In2PAs [R3m] (-1.2% biaxial strain in the (11-20) plane) was studied in PBE, where its E$_{strained}$ − E$_{unstrained}$ equals 2.723 meV/atom and its average in-plane stress (tensile positive) equals -1.310 GPa.
ordered In$_{0.5}$Ga$_{0.5}$P [No. 156] (ε$_{biax}$ = +0.8% in the (0001) plane) was studied in PBEsol, where its E$_{strained}$ − E$_{unstrained}$ equals 1.314 meV/atom and its average in-plane stress (tensile positive) equals 1.231 GPa.
A sheet of VSnSe$_{4}$ (in-plane strain: -0.75%, biaxial) was studied in PET-OMat-S (machine-learned potential), where its E$_{strained}$ − E$_{unstrained}$ equals 0.972 meV/atom and its mean in-plane stress (σ$_{xx}$ + σ$_{yy}$)/2 (negative in compression) equals -0.534 N/m.
Within rev-vdW-DF2, InGaCl2Br2 [C2/m] (-1% biaxial strain in the (100) plane) is found to have an E$_{strained}$ − E$_{unstrained}$ of 0.994 meV/atom and an average in-plane stress (tensile positive) of -0.540 GPa.
Mn$_{2}$FeCo [No. 25] (+2% strain along [001], no Poisson relaxation) was studied in MEAM (force field), where its E$_{strained}$ − E$_{unstrained}$ equals 3.348 meV/atom and its tension-positive uniaxial stress equals 4.418 GPa.
Within PBE, Y$_{6}$ScInN$_{8}$ [No. 12] (applied [001]–[010] shear of +3.6%) is found to have an E$_{strained}$ − E$_{unstrained}$ of 6.324 meV/atom and a shear stress of 3.979 GPa.
Ti$_{2}$NbVO$_{8}$ [No. 71] ((010) in-plane biaxial strain of -2.4%, no out-of-plane cell relaxation) was studied in PET-OMat-S (machine-learned potential), where its E$_{strained}$ − E$_{unstrained}$ equals 23.71 meV/atom and its average in-plane stress (tensile positive) equals -15.21 GPa.
HfZrTiN$_{3}$ [No. 44] (+1.6% uniaxial deformation along [100]) was studied in PET-OMAD-S (machine-learned potential), where its E$_{strained}$ − E$_{unstrained}$ equals 2.630 meV/atom and its tension-positive uniaxial stress equals 4.848 GPa.
Within PET-MAD-S 1.6 (machine-learned potential), ordered Sn$_{0.125}$Ge$_{0.875}$ [No. 146] (ε$_{biax}$ = +1.2% in the (0001) plane) is found to have an E$_{strained}$ − E$_{unstrained}$ of 1.648 meV/atom and an average in-plane stress (tensile positive) of 0.989 GPa.
Hg2SSe [P3m1] (-2.25% biaxial strain in the (0001) plane) was studied in PBE, where its E$_{strained}$ − E$_{unstrained}$ equals 7.822 meV/atom and its average in-plane stress (tensile positive) equals -1.805 GPa.
Within SevenNet-0+D3(BJ) (machine-learned potential), TaNbO5 [Pm] (+1.2% biaxial strain in the (010) plane) is found to have an E$_{strained}$ − E$_{unstrained}$ of 5.570 meV/atom and an average in-plane stress (tensile positive) of 4.755 GPa.
ordered GeS$_{0.25}$Te$_{0.75}$ [No. 6] (ε$_{biax}$ = +4.5% in the (010) plane) was studied in rev-vdW-DF2 (remark: doubtful), where its E$_{strained}$ − E$_{unstrained}$ equals 17.18 meV/atom.